Calculated properties

[harmonic transition-state theory on RPBE//rev-vdW-DF2] the reaction C2H5* → CH3CH* + H* on Ni/Si-terminated NiSi(010) (axes b < a < c): log10 of the forward rate constant in s⁻¹ (200 °C) = 0.0, log10 of the forward rate constant in s⁻¹ (300 °C) = 2.3, log10 of the forward rate constant in s⁻¹ (400 °C) = 3.9, log10 of the backward rate constant in s⁻¹ (300 °C, per site at unit coverages) = 2.5
[harmonic transition-state theory on optB88-vdW//rev-vdW-DF2] reaction SiH3CH3* → CH3* + SiH3* on Si-terminated IrSi(011) (axes b < a < c) precovered with 3.2 (Cp) per nm², lateral cell area: 1.57 nm² (remark: the same calculation in rev-vdW-DF2 missed its lab check on clean surfaces' barriers; only an estimate, as no saddle converged): log10 of the forward rate constant in s⁻¹ (200 °C) = -11.9, log10 of the forward rate constant in s⁻¹ (300 °C) = -7.9, log10 of the forward rate constant in s⁻¹ (400 °C) = -5.1, log10 of the backward rate constant in s⁻¹ (300 °C, per site at unit coverages) = -16.8, log10 of the reaction probability per collision from the gas (300 °C, if the layer doesn't block it) = -19.6
[harmonic transition-state theory on r2SCAN+rVV10//rev-vdW-DF2] surface step CH3C(C)C(CH3)O* + O* → CH3C(C)C(CH2)O* + OH* on the (0001) face of ruthenium (remark: the same calculation in rev-vdW-DF2 missed its lab check on barriers; the barrier may be too low, as DFT didn't follow the whole path): log10 of the forward rate constant in s⁻¹ (200 °C, per site at unit coverages) = -0.9, log10 of the forward rate constant in s⁻¹ (300 °C, per site at unit coverages) = 1.4, log10 of the forward rate constant in s⁻¹ (400 °C, per site at unit coverages) = 2.9, log10 of the backward rate constant in s⁻¹ (300 °C, per site at unit coverages) = 5.5
[harmonic transition-state theory on RPBE//rev-vdW-DF2] surface reaction Al(acac)(ads) → Al(ads) + acac(ads) on Co(0001), acac: acetylacetonate (remark: the barrier may be far too high, as the path may not begin at the reactant's lowest pose): log10 of the forward rate constant in s⁻¹ (200 °C) = -18.7, log10 of the forward rate constant in s⁻¹ (300 °C) = -13.5, log10 of the forward rate constant in s⁻¹ (400 °C) = -9.9, log10 of the backward rate constant in s⁻¹ (300 °C, per site at unit coverages) = 9.5
[harmonic transition-state theory on RPBE//rev-vdW-DF2] the reaction Al(CH3)Cl2* → Al(CH3)Cl* + Cl* on Al-terminated γ-TiAl(110): log10 of the forward rate constant in s⁻¹ (200 °C) = 10.5, log10 of the forward rate constant in s⁻¹ (300 °C) = 11.0, log10 of the forward rate constant in s⁻¹ (400 °C) = 11.3, log10 of the backward rate constant in s⁻¹ (300 °C, per site at unit coverages) = 11.8, log10 of the reaction probability per collision from the gas (300 °C) = 0.0
[harmonic transition-state theory on r2SCAN+rVV10//rev-vdW-DF2] elementary step cyclo[CCHCH(O)CHCHCH]* + O* -> cyclo[CCCH(O)CHCHCH]* + OH* on the Mo(321) surface (remark: the same calculation in rev-vdW-DF2 missed its lab check on barriers): log10 of the forward rate constant in s⁻¹ (200 °C, per site at unit coverages) = 1.3, log10 of the forward rate constant in s⁻¹ (300 °C, per site at unit coverages) = 3.4, log10 of the forward rate constant in s⁻¹ (400 °C, per site at unit coverages) = 4.9, log10 of the backward rate constant in s⁻¹ (300 °C, per site at unit coverages) = 1.6
[harmonic transition-state theory on rev-vdW-DF2] the reaction H2O* + Cl* → HCl* + OH* on Mo/N-terminated β-Mo2N(001) (remark: this method missed its lab check on barriers; a lower minimum lies just before the saddle): log10 of the forward rate constant in s⁻¹ (200 °C, per site at unit coverages) = -0.1, log10 of the forward rate constant in s⁻¹ (300 °C, per site at unit coverages) = 2.2, log10 of the forward rate constant in s⁻¹ (400 °C, per site at unit coverages) = 3.8
[harmonic transition-state theory on RPBE//rev-vdW-DF2] CH2N* dissociation into CH2* and N* on the Si-terminated C49-TiSi2(021) surface (a < c < b): log10 of the forward rate constant in s⁻¹ (200 °C) = 4.5, log10 of the forward rate constant in s⁻¹ (300 °C) = 6.0, log10 of the forward rate constant in s⁻¹ (400 °C) = 7.1, log10 of the backward rate constant in s⁻¹ (300 °C, per site at unit coverages) = 0.0
[harmonic transition-state theory on optB88-vdW//rev-vdW-DF2] surface reaction cyclo[CH(SiI)CHCHCHCH](ads) → Cp(ads) + SiI(ads) on Si-terminated TiSi(210) (b < c < a setting) (remark: the same calculation in rev-vdW-DF2 missed its lab check on barriers; the saddle has no imaginary mode on a rigid slab; the saddle is mainly another motion than the bond's breaking): log10 of the forward rate constant in s⁻¹ (200 °C) = 7.6, log10 of the forward rate constant in s⁻¹ (300 °C) = 8.3, log10 of the forward rate constant in s⁻¹ (400 °C) = 8.9, log10 of the backward rate constant in s⁻¹ (300 °C, per site at unit coverages) = 6.8
[harmonic transition-state theory on RPBE//rev-vdW-DF2] Ta(NH)Br5* → TaBr5* + NH* on TaN(10-11) (ε phase, N-term.) (remark: only an estimate, as no saddle converged; a reactant or product has no intact minimum; further bonds break past the saddle): log10 of the forward rate constant in s⁻¹ (200 °C) = 7.0, log10 of the forward rate constant in s⁻¹ (300 °C) = 7.9, log10 of the forward rate constant in s⁻¹ (400 °C) = 8.6
[harmonic transition-state theory on optB88-vdW//rev-vdW-DF2] ZnCl* + * → Zn* + Cl* on Rh(111), with * a surface site (remark: the same calculation in rev-vdW-DF2 missed its lab check on barriers): log10 of the forward rate constant in s⁻¹ (200 °C) = 9.9, log10 of the forward rate constant in s⁻¹ (300 °C) = 10.2, log10 of the forward rate constant in s⁻¹ (400 °C) = 10.5, log10 of the backward rate constant in s⁻¹ (300 °C, per site at unit coverages) = 9.7
[harmonic transition-state theory on optB88-vdW//rev-vdW-DF2] reaction Ru(CH3NC(CH3)NCH2)(Me-amd)(CO)2* → Ru(Me-amd)(CO)2* + CH3NC(CH3)NCH2* on Al-terminated RuAl(100), Me-amd: N,N'-dimethylacetamidinate (remark: the same calculation in rev-vdW-DF2 missed its lab check on barriers): log10 of the forward rate constant in s⁻¹ (200 °C) = 12.0, log10 of the forward rate constant in s⁻¹ (300 °C) = 12.2, log10 of the forward rate constant in s⁻¹ (400 °C) = 12.3, log10 of the backward rate constant in s⁻¹ (300 °C, per site at unit coverages) = 1.7
[harmonic transition-state theory on r2SCAN+rVV10//rev-vdW-DF2] the reaction CH3CH* → CH2CH* + H* on Si-terminated PtSi(011) (axes b < a < c) (remark: the same calculation in rev-vdW-DF2 missed its lab check on barriers): log10 of the forward rate constant in s⁻¹ (200 °C) = 10.3, log10 of the forward rate constant in s⁻¹ (300 °C) = 10.7, log10 of the forward rate constant in s⁻¹ (400 °C) = 11.1, log10 of the backward rate constant in s⁻¹ (300 °C, per site at unit coverages) = 3.6
[harmonic transition-state theory on optB88-vdW//rev-vdW-DF2] the reaction SiI3N(C(CH3)(NCH(CH3)2))(CH(CH3)2)* → iPr-amd* + SiI3* on Ni-terminated δ-Ni2Si(100) (axes b < a < c), iPr-amd: N,N'-diisopropylacetamidinate (remark: the same calculation in rev-vdW-DF2 missed its lab check on barriers; a lower, chelated state may have been missed; the path may rise further; only an estimate, as no saddle converged; further bonds break past the saddle): log10 of the forward rate constant in s⁻¹ (200 °C) = 11.6, log10 of the forward rate constant in s⁻¹ (300 °C) = 11.7, log10 of the forward rate constant in s⁻¹ (400 °C) = 11.8
[harmonic transition-state theory on optB88-vdW//rev-vdW-DF2] the reaction CF3* → CF2* + F* on W(110) (remark: the same calculation in rev-vdW-DF2 missed its lab check on barriers; further bonds break past the saddle): log10 of the forward rate constant in s⁻¹ (200 °C) = 12.5, log10 of the forward rate constant in s⁻¹ (300 °C) = 12.6, log10 of the forward rate constant in s⁻¹ (400 °C) = 12.6, log10 of the backward rate constant in s⁻¹ (300 °C, per site at unit coverages) = 2.9
[harmonic transition-state theory on rev-vdW-DF2] CH2NC(ads) → CH2(ads) + CN(ads) on RhSi(011) with Si termination, MnP structure type, axes b < a < c (remark: this method missed its lab check on barriers): log10 of the forward rate constant in s⁻¹ (200 °C) = -0.1, log10 of the forward rate constant in s⁻¹ (300 °C) = 2.5, log10 of the forward rate constant in s⁻¹ (400 °C) = 4.3, log10 of the backward rate constant in s⁻¹ (300 °C, per site at unit coverages) = 2.4